LDA predicts that BaMgO2 (P4/nmm, No. 129) has a mean atomic volume of 14.6 A^3/atom.
rev-vdW-DF2 gives LaCuTe (P-6m2) a mean atomic volume of 25.0 A^3/atom.
PET-OMAD-S (machine-learned potential) gives YMgB4 (P6/mmm) (2 + 2 superlattice) a mean atomic volume of 10.7 A^3/atom.
OFR2 gives Mg7Sb (P-6m2, No. 187) a mean atomic volume of 22.0 A^3/atom.
r2SCAN predicts that Mg5ZnS2Se2Te2 (P1, No. 1) has a mean atomic volume of 26.5 A^3/atom.
MS-B86bl predicts that SnSi7 (P3m1, No. 156) ((0001) plane strained biaxially by +1.2%) has a mean atomic volume of 22.4 A^3/atom.
EAM (force field) gives D0a TiCu3 (-2% uniaxial strain parallel to [010]) a mean atomic volume of 13.2 A^3/atom.
r2SCAN predicts that Zr2NbVN4 (P3m1, No. 156) has a mean atomic volume of 10.8 A^3/atom.
r2SCAN+SOC gives Hf3TaO (Pm-3m, No. 221) a mean atomic volume of 17.4 A^3/atom.
HSE06 predicts that YAuOS (R-3m, No. 166) has a mean atomic volume of 17.3 A^3/atom.
PET-OMAD-S (machine-learned potential) gives CaCuPtSi2 (I-4m2, No. 119) ((001) plane strained biaxially by +1.2%) a mean atomic volume of 16.6 A^3/atom.
r2SCAN predicts that SrMgAl4 (Cmmm, No. 65) has a mean atomic volume of 22.4 A^3/atom.